Simulation summary

Calculations on CaNbP (P4/nmm) with PBEsol yield a formation energy of -0.9 eV per atom.
With r²SCAN, we obtain for Hg5SSe3Te (R3m) a formation energy of -0.2 eV per atom.
With PET-OMAD-S (machine-learned potential), we obtain for hexagonal Sr3Ba3As4P2 (#189) a formation energy of -1.1 eV per atom.
Calculations on tetragonal AlCa4As (#123) with r²SCAN yield a formation energy of -0.6 eV per atom.
With SG4, we obtain for trigonal ordered W0.5Mo0.5Al5 (#149) a formation energy of -0.2 eV per atom.
Calculations on La2CoSn (R3m) with PET-OMat-S (machine-learned potential) yield a formation energy of -0.3 eV per atom.
Calculations on rhombohedral CrTiC2 (#160) with RPA@r²SCAN yield a formation energy of -0.4 eV per atom.
Calculations on monoclinic ordered Hf0.5Zr1.5ZnN (#8) with PET-OMat-S (machine-learned potential) yield a formation energy of -1.0 eV per atom.
With PBEsol, we obtain for monoclinic YLa7Se12 (#5) a formation energy of -1.9 eV per atom.
With vdW-DF-cx, we obtain for tetragonal Cu2NiMn (#139) (remark: doubtful: it includes the strain energy of another functional's geometry) a formation energy of 0.0 eV per atom.
With r²SCAN, we obtain for tetragonal In3Hg2Cu3Te8 (#81) a formation energy of -0.3 eV per atom.
Calculations on monoclinic VSeTe (#12) with PET-OMat-S (machine-learned potential) (remark: doubtful: it relaxed to a cell whose proportions differ from the given one's by over 8%) yield a formation energy of -0.5 eV per atom.
With OFR2, we obtain for cubic strontium aluminum niobate (#225) a formation energy of -3.1 eV per atom.
Calculations on tetragonal GaRhZnTi (#119) with PBEsol yield a formation energy of -0.5 eV per atom.
With revTPSS, we obtain for GaTa2C MAX phase (#194) a formation energy of -0.6 eV per atom.
Calculations on K2Au2SeS (Pmc21) with PBEsol yield a formation energy of -0.7 eV per atom.
With r²SCAN, we obtain for orthorhombic CuPtSc (#63) a formation energy of -0.9 eV per atom.
With PBEsol, we obtain for rhombohedral Ta2Pb3O8 (#166) a formation energy of -2.0 eV per atom.
Calculations on ZrNbGaC (P63mc) with PBEsol yield a formation energy of -0.7 eV per atom.
Calculations on monoclinic Ce3LiNa2S6 (#12) with r²SCAN yield a formation energy of -2.1 eV per atom.
Calculations on tetragonal ZnPd3Ag2 (#123) with r²SCAN+rVV10 yield a formation energy of -0.3 eV per atom.
Calculations on tetragonal Al2BP3 (#119) with PET-OMAD-S (machine-learned potential) yield a formation energy of -0.3 eV per atom.
With LDA, we obtain for TaIr3 (P63/mmc) a formation energy of -0.7 eV per atom.
Calculations on trigonal CuTa2CS2 (#156) with TPSS yield a formation energy of -0.7 eV per atom.
Calculations on tetragonal Rh2MgBaN2 (#123) with r²SCAN yield a formation energy of -0.2 eV per atom.
Calculations on monoclinic ScSb2S4Br (#12) with PBEsol (remark: doubtful: it relaxed to a cell whose proportions differ from the given one's by over 8%) yield a formation energy of -0.9 eV per atom.
With PET-OMat-S (machine-learned potential), we obtain for cubic ZnAgHfMg (#216) a formation energy of -0.1 eV per atom.
Calculations on cubic Ga2Cu6N (#225) with LDA yield a formation energy of 0.1 eV per atom.
Calculations on orthorhombic ordered TaW1.5Mo0.5 (#38) with r²SCAN+SOC yield a formation energy of -0.1 eV per atom.
With SevenNet-l3i5 (machine-learned potential), we obtain for AuAgCu (Imm2) (remark: doubtful: it relaxed to a cell whose proportions differ from the given one's by over 8%) a formation energy of 0.0 eV per atom.
Calculations on tetragonal HgAg2GeS4 (#82) with MS1 yield a formation energy of -0.2 eV per atom.
With mBEEF, we obtain for In3AlAs2Sb2 (Cmm2) a formation energy of -0.3 eV per atom.